Calculated properties

With r²SCAN+rVV10, we obtain for a short-circuited Ta(110)/HfO2(001)/Ta(110) capacitor with a polar Pca2_1 film (8 cation planes thick, bcc Ta strained to fit the film, abrupt single-domain model, polarization counted from cubic fluorite, at the interface that the polarization points away from) (remark: not checked against measurements) a height of the first electrode layer above the film's outermost cations of 2.90 Å, a buckling of the first electrode layer of 0.18 Å, a net charge of the nearer electrode half by Bader partitioning, normalised to interface area of 4.86 e/nm², a mean QTAIM charge of the outermost O atoms in the film of -1.34 e and a z(outermost O) − z(outermost cations) in the film (z pointing outward) of 1.65 Å.

With rev-vdW-DF2, we obtain for atomic Cl adlayer on Si/Ti-terminated Ti5Si3(0001) (lateral cell area: 1.44 nm²) a work function at an adsorbate density of 4.2 nm⁻² of 5.40 eV, a mean net charge per adsorbate from Bader analysis, coverage 4.2 per nm² of -0.62 e, a work function at an adsorbate density of 5.6 nm⁻² of 5.75 eV, a mean net charge per adsorbate from Bader analysis, coverage 5.6 per nm² of -0.58 e, a work function at an adsorbate density of 6.9 nm⁻² of 5.96 eV and a mean net charge per adsorbate from Bader analysis, coverage 6.9 per nm² of -0.57 e.

With PBEsol ΔSCF on r²SCAN+rVV10 geometries, we obtain for an O atom (in OH; bonded to H, and to Si of the surface) of reacted acetic acid (split into C2H3O (on Co and Si) and OH (on Si)) on bare CoSi2(111) slab whose topmost trilayer is Si–Co–Si (θ = 0.91 nm⁻²) (remark: its lab check passed, but had no case like this; other products may be lower) a BE(O 1s) relative to the Fermi edge with single-line experimental calibration of 531.29 eV.

With a collision-limit estimate on r²SCAN-D4//PBE0-D3(BJ), we obtain for the gas-phase reaction Ti(OMe)3(OEt) → Ti(OMe)2(OEt) + OMe (remark: not checked against measurements) an upper-bound log10 k(p→∞) at 200 °C, with k in s⁻¹ of -23.5, an upper-bound log10 k(p→∞) at 300 °C, with k in s⁻¹ of -15.9 and an upper-bound log10 k(p→∞) at 400 °C, with k in s⁻¹ of -10.5.

Calculations on the gas-phase dissociative ionization e⁻ + SnCl2(NCMe) → SnCl2 + MeCN⁺ + 2 e⁻ (NCMe: acetonitrile) with r²SCAN-D4//ωB97X-D3(BJ) (remark: not checked against measurements) yield a thermodynamic threshold energy at 0 K of 12.31 eV.

Calculations on polar orthorhombic (Pca21) ZrO2 with Y on 12.5% of the cation sites and compensating vacancies on 3.12% of the O sites, with the dopants filling adjacent cation planes in turn, normal to the polar phase's a axis (stress-free, Zr28Y4O62 cell, uniform polarization reversal with the polar and spacer layers swapping roles) with PBEsol (remark: not checked against measurements; the polar phase is strongly distorted) yield a barrier height for polarization switching of 40.6 meV per formula unit, an energy difference between the reversed and initial states at fixed dopant positions of 31.1 meV per formula unit and a half of the polarisation reversal 2P_s along the c-axis of 39.1 μC cm⁻².

With r2SCAN, we obtain for a Ga atom (bonded to 4 O; 2.89 Å from the defect) at an O vacancy holding two H (charge +2; as one H on metal and a hydroxyl; the missing O was bonded to 3 Ga; nearest metals Ga at 1.6 Å, Ga at 2.1 Å, Ga at 2.7 Å, Ga at 2.9 Å and In at 3.4 Å) in InGaZnO4 (amorphous, quench rate = 3 K/ps) (remark: not checked against measurements; a learned potential made the glass; includes a lasting rearrangement of the glass; without the cell's charged background, about 0.2 eV higher per unit of positive charge; with the core hole its sign may differ) a Ga 1s XPS binding energy shift (initial-state approximation) referenced to the mean of all Ga sites in the defect-free film of -0.11 eV and an initial-state chemical shift of the Ga 1s XPS binding energy from the same atom's defect-free value of -0.07 eV.

Calculations on cyclo-CCHCHCHCH_ads at the Mo(110) surface with RPBE//rev-vdW-DF2 (remark: the same calculation in rev-vdW-DF2 missed its lab check) yield a reaction energy of formation from gaseous CH4 and gaseous H2 of 5.64 eV.

With LAK on r²SCAN geometries, we obtain for an O atom (bonded to 2 In and 2 Ga; to 2 In and 1 Ga without the defect; 3.95 Å from the defect) at interstitial H (charge -1; as a hydroxyl; nearest metals Zn at 2.4 Å, In at 2.7 Å, In at 2.8 Å, Ga at 2.8 Å and Ga at 3.0 Å) in amorphous In-Ga-Zn-O (In:Ga:Zn = 1:3:2) (remark: such values missed their lab check; a learned potential made the glass; it may ionize in a larger cell; metals trap two of the electrons, and in HSE06 such forms are almost never as stable as charge +1) a ¹⁷O NMR quadrupolar coupling parameter C_Q of -2.50 MHz.

Calculations on the gas-phase reaction MoCl4(NH2) → MoCl3(NH2) + Cl with r²SCAN-D4//PBE0-D3(BJ) yield a reaction enthalpy for bond cleavage at 298 K of 269.1 kJ/mol.

With optB88-vdW//rev-vdW-DF2, we obtain for the reaction Si2H6* → 2 SiH3* on Si-terminated C54-TiSi2(111) precovered with 8.8 Si per nm² (lateral cell area: 1.36 nm²) (remark: not checked against measurements) a reaction energy for separately adsorbed reactants and products of -0.79 eV.

With scalar-relativistic PBE0, we obtain for an isolated pair of neutral O and I atoms (lowest electronic state found, relative to the separate atoms) (remark: not checked against measurements) an E_int at R = 0.5 Å of 854.3 eV, an E_int at R = 0.6 Å of 483.4 eV, an E_int at R = 0.7 Å of 291.0 eV, an E_int at R = 0.8 Å of 183.1 eV, an E_int at R = 0.9 Å of 116.1 eV and an E_int at R = 1 Å of 70.36 eV.

With r²SCAN+rVV10, we obtain for the reaction [C3H7Cl2Si]* + HfCp(NMe2)3 → NMe2* + [C3H7Cl2Si]Hf(C5H5)(NMe2)2* (HfCp(NMe2)3 = (cyclopentadienyl)tris(dimethylamido)hafnium) at a full inhibitor layer of trichloro(propyl)silane (bound by Si(nPr)Cl3 → SiC3H7Cl2* + Cl*; 2.0 per nm²) on Cu (111), bare (slab cell with a surface area of 1.48 nm²) (remark: not checked against measurements; an unconfirmed saddle) a saddle-point energy relative to the isolated reactants of 0.80 eV and an activation energy Ea referenced to the adsorbed state of 1.65 eV.

Calculations on the gas-phase reaction InF2Cl → InF2 + Cl with r²SCAN-D4//PBE0-D3(BJ) (remark: not checked against measurements) yield a reaction enthalpy for bond cleavage at 298 K of 345.9 kJ/mol.

Calculations on a pseudomorphic Pd film on Pt(111) (3 ML film) with r²SCAN+rVV10 (remark: the slab's magnetism may be an artefact) yield a work function, φ of 5.25 eV, a closest film–substrate contact to Pt, first film layer of 2.76 Å, a Bader partial charge per atom in the first layer of 0.06 e, a size of the outermost atomic layer's Hirshfeld spin moment, per atom of 0.40 Bohr magnetons and a surface-layer d-band centre with respect to the Fermi level of -1.85 eV.

Calculations on an As_Al center in cubic aluminium phosphide (neutral defects at 1e20 cm⁻³) with HSE06 (partly with r²SCAN force constants) + T-matrix and Boltzmann transport (remark: the same calculation in r2SCAN missed its lab check; from a small supercell, whose images affect the defect strongly) yield a lattice thermal conductivity at room temperature with defect scattering from the mass difference only of 60.8 W/mK and a lattice thermal conductivity at room temperature with defect scattering from force-constant changes only of 43.0 W/mK.

With rev-vdW-DF2, we obtain for B/NiSi(111) (Ni–Si-terminated surface) (axes b < a < c, 1.3 B atoms/nm², most stable site) a maximal displacement magnitude among host atoms of 0.30 Å and an elastic strain energy stored in the host lattice of 0.34 eV.

With transition-state theory with Eckart tunneling on ωB97M-V//ωB97X-D3(BJ), we obtain for the gas-phase reaction between MoOCl3 and CH3 yielding MoOCl2 and CH3Cl by abstraction (remark: not checked against measurements) a log10 per-collision reaction probability (HPL, 100 °C) of -8.5, a log10 per-collision reaction probability (HPL, 200 °C) of -7.6, a log10 per-collision reaction probability (HPL, 300 °C) of -7.0 and a log10 per-collision reaction probability (HPL, 400 °C) of -6.5.

Calculations on a Zn atom (neighbours O at 1.87, 1.93 and 1.94 Å; nearest metal Ga at 2.79 Å; 1.6 Å from the defect) at an O vacancy (charge +1; the missing O was bonded to 1 Ga and 2 Zn; nearest metals Zn at 1.6 Å, Ga at 1.8 Å, Zn at 2.4 Å, Ga at 3.2 Å and Zn at 3.4 Å) in a-GaZnO (Ga:Zn = 1:2) with HSE06 on r²SCAN geometries (remark: a learned potential made the glass; this form is never the stable one in HSE06) yield a local s spin magnetization inside the PAW sphere of 0.024 electrons, a p-electron spin moment of the atom within its PAW sphere of 0.047 electrons and a d-orbital spin population in the atom's PAW sphere of 0.016 electrons.

With ωB97M-V//ωB97X-D3(BJ), we obtain for the gas-phase dissociative electron attachment e⁻ + Sn(CH2Ph)Cl3 → Sn(CH2Ph)Cl2 + Cl⁻ (remark: not checked against measurements) a thermodynamic threshold energy at 0 K of 0.10 eV.

With PBE0-D3(BJ) on r²SCAN+rVV10 geometries, we obtain for one Kr atom in amorphous Si46N32C26H28 (SiCN:H, [H] = 21 at.%) (bottleneck ring of one model cell (6 Si, 3 C, 3 N), center-to-nearest-atom distance 0.7 Å in the undisturbed glass, minimum contact distance 2.34 Å (Kr···H)) (remark: not checked against measurements; the glass is a bond-switching model; bonds of the glass change; counted from a lower form of the glass) a migration barrier from the lowest-energy site to the highest saddle point on the most favorable path through the glass of 5.20 eV.

Calculations on the gas-phase reaction CoHBr → Co + HBr with PBE0-D3(BJ) yield an imaginary frequency of the transition state (absolute value) of 71 cm⁻¹, a transition-state Co-H bond length (bond being broken) of 1.788 Å, a transition-state Co-Br bond length (bond being broken) of 3.233 Å and a RTS(Br-H) for bond formation of 1.537 Å.

With r²SCAN ΔSCF on r²SCAN+rVV10 geometries, we obtain for a surface Zr atom (bonded to 6 O, and to O of the adsorbate; 1.3 Å below the adsorbate-free surface's top heavy atom) beside intact adsorbed EtOH on clean monoclinic ZrO2(-111) surface (θ = 0.75 nm⁻²) (remark: its lab check passed, but had no case like this; less sure for a transition metal in a compound) a ΔBE(Zr 3d5/2) vs. the substrate peak of 0.05 eV, an initial-state contribution to the substrate-referenced zirconium 3d5/2 binding-energy shift of -0.03 eV and a final-state contribution to the Zr 3d5/2 core-level shift relative to the substrate peak of 0.08 eV.

With r2SCAN, we obtain for fluorine interstitial in a-In2O3 (site where it relaxes to a fluoride ion in charge state -1, F coordinated to two In atoms at 2.15 and 2.19 Å, EF at the CBM, relative to ½F2) (remark: a learned potential made the glass; not checked against measurements; one site in one model) a charged-state formation energy (q = -1) of -2.74 eV.